Formula  Symmetry  Functional  Result
Ga2InCu2  P6_3/mmc  r²SCAN  free-carrier plasma energy without interband screening 7.44 eV; minimum principal-axis bare plasma energy ħω_p,min 6.58 eV; first (lowest) plasmon energy 13.03 eV; localized surface plasmon resonance quality factor −ε_1/ε_2 at 633 nm 0.69; total solar absorptance of an opaque surface 20 %; luminous transmittance of a 10 nm thick film 14 %
C26H24Cl6Ga2P2  P-1  r2SCAN+rVV10  electron density-of-states effective mass 6.4 m₀; effective density of states for electrons at T = 300 K 4e+20 per cm³; energy distance from the lowest conduction band to the next 0.05 eV; hole effective mass m_h* 5.8 m₀; hole DOS mass m_dh 6.7 m₀; effective density of states at the valence band edge at 300 K 4.3e+20 per cm³
SnRuCoTa  F-43m  r²SCAN  size of the spin moment per cobalt atom with spin-orbit interaction included 1.65 μ_B; size of the spin moment per ruthenium atom with spin-orbit interaction included 0.32 μ_B; spin contribution to the total magnetic moment with SOC 2.00 μB per formula unit
Rb2AsH  Cmcm  r2SCAN+rVV10  electron density-of-states effective mass 0.30 m₀; effective density of states for electrons at T = 300 K 4.2e+18 per cm³; energy distance from the lowest conduction band to the next 0.70 eV; hole effective mass m_h* 2.9 m₀; hole DOS mass m_dh 5.8 m₀; effective density of states at the valence band edge at 300 K 3.5e+20 per cm³